Computed values

AuCs$_3$SeS [R3c, rhombohedral] by GGA-PBEsol → calculated smallest direct gap 2.045 eV
Sr2Zn2In2Al3Ga [C2] by PET-OMat-S (machine-learned potential) → shear modulus (Hill average) 25.36 GPa, Young's modulus (Hill average) 63.90 GPa, Poisson's ratio (Hill average) 0.260, longitudinal speed of sound in a polycrystal 3.994 km/s, transverse speed of sound in a polycrystal 2.274 km/s, elastic Debye temperature 263.7 K
TiWTa$_2$ [Fm-3m, cubic] by rMS-RPBEl → formation energy -0.01 eV/atom
TaPt [P4/nmm] by GGA-PBEsol (remark: without LO-TO splitting) → highest zone-center phonon frequency 181 cm-1
Tl2SnPbS3 [Cm] by PET-MAD-S 1.6 (machine-learned potential) → volume 28.3 Å³/atom
Al$_2$Cu$_2$SSe$_3$ [C2, monoclinic] by rVV10+U → mean electron effective mass 0.14 m_e
InCuTe$_2$ [I-42d, tetragonal], -1.5% biaxial strain in the (110) plane by r²SCAN → lowest optical phonon at the zone centre (negative if imaginary) 49.53 cm⁻¹
AcCsSeTe [R3m, rhombohedral] by PET-OMat-S (machine-learned potential) → formation energy -1.65 eV/atom
SnCdRbKCl$_6$ [R3, rhombohedral] by PET-OMAD-S (machine-learned potential) → volume 29.2 Å³/atom
HfCu5Al [P4/mmm] by r²SCAN → volume 14.3 Å³/atom
CdI2-type SiS2 [P-3m1], at 4.5 GPa by r2SCAN+D3(BJ) → lattice constant a 3.234 Å, lattice constant c 5.457 Å, density 3.099 g/cm³, mean distance to the nearest neighbour 2.279 Å, shortest distance from Si to its first shell of neighbours 2.279 Å, longest distance from Si to its first shell of neighbours 2.279 Å; vs experimental value: SiS2 (orthorhombic, Ibam) at ambient pressure: density 2.04 g/cm³
RhNiAl2 [Fm-3m] by HSE → density of states within about 0.2 eV of the Fermi level 0.432 states/eV per atom, mean Fermi velocity 7.240 10⁵ m/s
Pt3Pd2Cu [P-3m1] by r2SCAN+SOC → density of states within about 0.2 eV of the Fermi level 1.353 states/eV per atom
Cu$_2$PdTi [Pmmn, orthorhombic], on the lattice of TiPdAu2 by vdW-DF-C09 → density of states within about 0.2 eV of the Fermi level 0.719 states/eV per atom
Ba4Si3GeO12 [P1] by GGA-PBEsol → hole mass (harmonic mean over directions) 3.662 m_e, shear modulus (Hill average) 29.00 GPa, Young's modulus (Hill average) 74.71 GPa, highest zone-centre vibration of the computed cell 993.6 cm⁻¹, energy of mixing from BaSiO3 and BaGeO3 in the P212121 structure 2.144 meV/atom, Poisson's ratio (Hill average) 0.288
rock-salt CdSe, +2% biaxial strain in the (001) plane, other dimensions held by MN15-L → calculated band gap 0.30 eV; vs experimental value: unstrained CdSe (phase not stated): band gap 1.74 eV (bulk, direct)